Calculated properties

[HSE06+D3(BJ)] orthorhombic CH3SiNO (space group Pnma), pressurized to 6 GPa: mean atomic volume = 9.3 Å^3/atom
[r²SCAN] cubic TaGe (space group Fm-3m): N(E) within ~0.2 eV of EF = 0.581 states/eV per atom, average Fermi velocity = 6.214 10⁵ m/s, Hill-averaged shear modulus GH = 73.64 GPa, isotropic Young's modulus in the Voigt–Reuss–Hill (VRH) scheme = 192.1 GPa, elastic stiffness c11 = 391.9 GPa, elastic stiffness c12 = 49.43 GPa
[r²SCAN] Ru3Co5 (space group Cmmm): N(E) within ~0.2 eV of EF = 1.071 states/eV per atom, DOS spin polarization near EF = -3.75 %, highest spin magnetic moment among all atomic sites = 2.021 μ_B
[OFR2] orthorhombic TiHf2VO8 (space group C222), +2% (100) biaxial strain, out-of-plane dimension fixed: N(E) within ~0.4 eV of EF = 0.176 states/eV per atom, DOS spin polarization near EF = 97.08 %, highest spin magnetic moment among all atomic sites = 0.957 μ_B
[DD-RSH-CAM] NaAlAsH (space group P63mc): calculated lowest direct bandgap = 3.606 eV
[SevenNet-0 (machine-learned potential)] tetragonal MnCo2In3 (space group P4/mmm): enthalpy of formation = 0.15 eV/atom
[r²SCAN] rhombohedral Sr2AuO2I (space group R-3m): elastic stiffness c33 = 83.14 GPa, elastic stiffness c44 = 13.49 GPa, polycrystalline Poisson's ratio ν (Hill average) = 0.335, polycrystalline longitudinal elastic wave velocity vl = 3.528 km s⁻¹, aggregate shear-wave velocity VS = 1.756 km s⁻¹, ΘD (elastic) = 200.7 K
[SCAN+rVV10] Pb3GeO (space group Pm-3m) (remark: doubtful): N(E) within ~0.2 eV of EF = 0.199 states/eV per atom
[GAM] rhombohedral MgLa2ZrO6 (space group R-3): mean atomic volume = 13.7 Å^3/atom
[GGA-PBEsol] Ti2MoCo6Al3 (space group P4/mmm): enthalpy of formation = -0.45 eV/atom
[r²SCAN] fcc Ir, (110) plane strained biaxially by -3%: N(E) within ~0.2 eV of EF = 0.857 states/eV per atom, average Fermi velocity = 8.217 10⁵ m/s, E_strain = 69.58 meV per atom, average in-plane normal stress (+ tensile, − compressive) = -27.11 GPa
[BEEF-vdW] rhombohedral NbMoSe4 (space group R3m), pressurized to 8 GPa: N(E) within ~0.4 eV of EF = 0.370 states/eV per atom